Compound	Case	Theory	Result
aqueous [Pt(NO3)(OH)(H2O)2]	square planar, singlet, ligand bound by 1 O; ligand, in any protonation state: nitrate	ωB97M-V/SMD//B3LYP-D4 with no outer waters	energy of the highest occupied molecular orbital -9.133 eV; LUMO eigenvalue (state may have diffuse character) 0.461 eV; ΔG_solv (implicit solvent) -119.1 kJ mol⁻¹; μ 11.65 D
[Cu(C7H6N2)(H2O)5]²⁺(aq)	octahedral, doublet, ligand bound by 1 ring N, protonated at ring N; ligand, in any protonation state: benzimidazole	ωB97M-V/SMD//B3LYP-D4 with no outer waters	energy of the highest occupied molecular orbital -9.099 eV; LUMO eigenvalue (state may have diffuse character) -0.935 eV; ΔG_solv (implicit solvent) -809.5 kJ mol⁻¹; dipole moment relative to the centre of mass 8.38 D
aqueous [Ce(C2H4NO2)2(OH)(H2O)3]	dodecahedral, doublet, ligand bound by 2 amine N and 2 carboxyl O; ligand, in any protonation state: glycinate	ωB97M-V/SMD//B3LYP-D4 with no outer waters	energy of the highest occupied molecular orbital -8.186 eV; LUMO eigenvalue (state may have diffuse character) 0.426 eV; ΔG_solv (implicit solvent) -292.5 kJ mol⁻¹; μ 21.26 D